Computed values

formula & symmetry & theory & remark & formation energy [eV per atom] \\
\hline
Hf2B3 & Cmcm & PET-OMat-S (machine-learned potential) & - & -0.89 \\
Cd3HgS2Se2 & R-3m & r2SCAN meta-GGA & doubtful: it includes the strain energy of another functional's geometry & -0.51 \\